Calculated properties

r2SCAN predicts that a neutral Au vacancy (4-fold site) in Ba2Au3Ga4Ge (P-4m2) (30-atom cell) has a DOS near E_F (about ±0.4 eV) of 0.441 states/eV per atom. LDA predicts that the La-Pt-Zn compound La2Pt6Zn (P-3m1) has a DOS near E_F (about ±0.4 eV) of 0.395 states/eV per atom. HSE03 gives Cu substituting for Ir in L10 VIr (P4/mmm) (1 in 16) (remark: doubtful: the cells may differ in a second way, such as a distortion that only some of them made, so their differences needn't come from the stated change) a DOS near E_F (about ±0.4 eV) of 0.659 states/eV per atom. r²SCAN+rVV10 predicts that GeSi8C3 (Pmm2) has a DOS near E_F (about ±0.4 eV) of 0.091 states/eV per atom. HISS gives a neutral Ni vacancy in Zr4NiSn (P4/mcc) (24-atom cell) a DOS near E_F (about ±0.4 eV) of 0.806 states/eV per atom. HSE06 predicts that Ni2BiSbAsP (P21) has a DOS near E_F (about ±0.4 eV) of 0.263 states/eV per atom. r2SCAN gives Ga substituting for Ni (next to 6 Cu and 6 Ni) in Co2NiCu3 (P3m1) (16.7% Ga) a DOS near E_F (about ±0.4 eV) of 0.639 states/eV per atom, a spin polarization near E_F of -49.16 %, a total magnetization of the cell of 23.28 μ_B and a maximum spin magnetic moment on a single atom of 1.868 μ_B. HSE06 gives a neutral Y-on-Sc antisite (YSc) in Y2Sc2BBr5 (C2/m) (supercell size: 30 atoms) a DOS near E_F (about ±0.4 eV) of 0.301 states/eV per atom. N12 predicts that substitutional Al on the Ge site (AlGe) (site 4 of 5) in Ge5Si2C (Pm) (doped with 2.5% aluminum) has a DOS near E_F (about ±0.4 eV) of 0.128 states/eV per atom. LAK gives the neutral Sc vacancy (VSc) (site 2 of 2) in Sc2SbS (R3m) (supercell size: 28 atoms) a DOS near E_F (about ±0.4 eV) of 0.530 states/eV per atom. HSE06 predicts that substitutional Ni on the Co site (NiCo) in Ta-Co compound Ta3Co (Pm-3n) (sublattice concentration 1/8) has a DOS near E_F (about ±0.4 eV) of 0.506 states/eV per atom. HSEsol predicts that substitutional In on the Au site (InAu) in Cu-Au-Sn compound CuAuSn (I4/mmm) (sublattice concentration 1/10) has a DOS near E_F (about ±0.4 eV) of 0.254 states/eV per atom.